Computed values

r2SCAN+D3(BJ) gives a neutral Cu vacancy (V_{Cu}) (10-fold site) in copper telluride Cu2Te in Cmcm (36-atom cell, Te-rich) a formation energy of 0.4 eV.
r2SCAN+SOC gives a neutral In vacancy (V_{In}) (site 4 of 8) in As3In8N5 in P3m1 (48-atom cell, from the pure elements) a formation energy of 0.0 eV.
DFT-r2SCAN gives a neutral Mg vacancy (V_{Mg}) (site 2 of 2) in magnesium zinc oxide MgZnO2 in C222 (24-atom cell, from the pure elements) a formation energy of 8.5 eV.
DFT-PBEsol gives a neutral Si vacancy (V_{Si}) in titanium palladium silicide Ti2PdSi2 in P4/mbm (30-atom cell, from the pure elements) a formation energy of 2.8 eV.
SevenNet-l3i5+D3(BJ) (machine-learned potential) predicts that a neutral S vacancy (V_{S}) (site 2 of 8) in hafnium zirconium titanium sulfide Hf2ZrTiS8 in P3m1 (36-atom cell, from the pure elements) has a formation energy of 3.5 eV.
DFT-PBEsol predicts that a neutral Al-on-C antisite (Al_{C}) in aluminum carbide Al2C in P63/mmc (54-atom cell, C-rich) has a formation energy of 5.5 eV.
TM gives a neutral C interstitial defect (C_{i}) in barium tantalum oxide Ba3Ta2O7 in I4/mmm (24-atom cell, from the pure elements) (remark: doubtful: it includes the strain energy of another functional's geometry) a formation energy of 2.3 eV.
DFT-PBEsol predicts that a neutral Zn vacancy (site 1 of 3) in Ca6Zn5Ga in Cmmm (36-atom cell, from the pure elements) has a formation energy of 0.7 eV.
PET-MAD-S 1.6 (machine-learned potential) predicts that a neutral W vacancy (V_{W}) (site 1 of 3) in TaW5Mo2 intermetallic in Pbam (32-atom cell, from the pure elements) has a formation energy of 3.6 eV.
BEEF-vdW gives a neutral Pt vacancy (V_{Pt}) in Ta4Pt intermetallic in I4/m (25-atom cell, Ta-rich) (remark: doubtful: it includes the strain energy of another functional's geometry) a formation energy of 2.6 eV.
PET-OMat-S (machine-learned potential) gives a neutral Au vacancy (V_{Au}) (site 2 of 3) in TaAu5 intermetallic in P4/mmm (24-atom cell, Au-rich) a formation energy of 0.4 eV.
SevenNet-l3i5 (machine-learned potential) predicts that a neutral Cu vacancy (V_{Cu}) (site 1 of 2) in Zr4FeCu3 intermetallic in P4/mmm (32-atom cell, from the pure elements) has a formation energy of 1.1 eV.
DFT-r2SCAN gives a neutral Ga-on-P antisite (site 3 of 3) in Ga3P2As in C222 (24-atom cell, from the pure elements) (remark: doubtful) a formation energy of 2.3 eV.
MACE-MPA-0 (machine-learned potential) gives a neutral Li interstitial in Ag2CuInS4 in I-4 (32-atom cell, from the pure elements) a formation energy of -2.0 eV.
vdW-DF-cx predicts that a neutral native N interstitial (N_{i}) in strontium lanthanum rhodium nitride SrLaRh2N2 in P-4m2 (24-atom cell, from the pure elements) (remark: doubtful: it includes the strain energy of another functional's geometry) has a formation energy of 0.4 eV.
TM gives a neutral Sn vacancy (next to 3 S and 3 Se) in TaSn2S4Se2 in P1 (36-atom cell, from the pure elements) (remark: doubtful: it includes the strain energy of another functional's geometry) a formation energy of 2.7 eV.
SevenNet-0 (machine-learned potential) predicts that a neutral N vacancy (V_{N}) (next to 3 Al and 1 Sc) in scandium aluminum nitride Sc2Al3N5 in Imm2 (50-atom cell, from the pure elements) has a formation energy of 4.1 eV.
DFT-r2SCAN predicts that a neutral Co vacancy (V_{Co}) (next to 8 Co, 2 Pt and 2 Rh) in RhCo6Pt intermetallic in P4/mmm (32-atom cell, from the pure elements) has a formation energy of 1.7 eV.
DFT-PBEsol gives a neutral La-on-Zr antisite (site 2 of 2) in La4Zr3O12 in R-3 (38-atom cell, from the pure elements) a formation energy of 3.6 eV.
DFT (LDA) gives a neutral N vacancy (V_{N}) (next to 3 Sc and 3 Zr) in scandium zirconium tin nitride Sc3ZrSn2N2 in P3m1 (32-atom cell, from the pure elements) (remark: doubtful: it includes the strain energy of another functional's geometry) a formation energy of 5.3 eV.
DFT-r2SCAN predicts that a neutral Ti-on-Al antisite (Ti_{Al}) in titanium niobium aluminum carbide TiNb5Al2C4 in P-3m1 (48-atom cell, from the pure elements) has a formation energy of 1.0 eV.
DFT-HSE06 predicts that a neutral Mg vacancy in Mg3Zr4 in P63/m (28-atom cell, Zr-rich) (remark: doubtful: it includes the strain energy of another functional's geometry) has a formation energy of 2.0 eV.
r2SCAN+D3(BJ)-ATM gives a neutral Zr vacancy (V_{Zr}) in sodium bismuth zirconium oxide NaBiZr2O6 in C2/m (30-atom cell, from the pure elements) a formation energy of 10.8 eV.
DFT-HSE06 gives a neutral Te vacancy (V_{Te}) (8-fold site) in strontium telluride SrTe2 in Pnma (24-atom cell, Sr-rich) (remark: doubtful: it includes the strain energy of another functional's geometry) a formation energy of -1.3 eV.
MACE-MPA-0 (machine-learned potential) gives a neutral Mg-on-Ag antisite (Mg_{Ag}) (site 4 of 5) in Ba2MgAg7 intermetallic in P-4m2 (30-atom cell, from the pure elements) a formation energy of -0.1 eV.
OFR2 predicts that a neutral Pd vacancy (site 1 of 3) in SrPd4Si in Pmma (24-atom cell, from the pure elements) (remark: doubtful: it includes the strain energy of another functional's geometry) has a formation energy of 1.6 eV.
DFT (LDA) gives a neutral Ge vacancy (V_{Ge}) (site 3 of 4) in Ge4Si7Sn5 in Pm (32-atom cell, from the pure elements) (remark: doubtful: it includes the strain energy of another functional's geometry) a formation energy of 0.8 eV.
DFT-HSE06 gives a neutral Al vacancy (site 4 of 4) in ScAlN2 in Pm (32-atom cell, from the pure elements) (remark: doubtful: it includes the strain energy of another functional's geometry) a formation energy of 8.9 eV.
r2SCAN+SOC predicts that a neutral native Sn interstitial (Sn_{i}) in lanthanum tin selenide LaSnSe in I4/mmm (30-atom cell, from the pure elements) (remark: doubtful: it includes the strain energy of another functional's geometry) has a formation energy of 0.4 eV.
PET-MAD-S 1.6 (machine-learned potential) gives a neutral Ta-on-Ti antisite (Ta_{Ti}) in Ti2Ta5Nb intermetallic in I4/mmm (32-atom cell, from the pure elements) a formation energy of -0.2 eV.
optPBE-vdW predicts that a neutral Zr vacancy (V_{Zr}) (14-fold site) in scandium zirconium nitride ScZr4N in P-1 (36-atom cell, from the pure elements) (remark: doubtful: it includes the strain energy of another functional's geometry) has a formation energy of 3.3 eV.
DFT-r2SCAN gives a neutral B interstitial in MoIr6Rh in P-6m2 (24-atom cell, from the pure elements) a formation energy of 1.5 eV.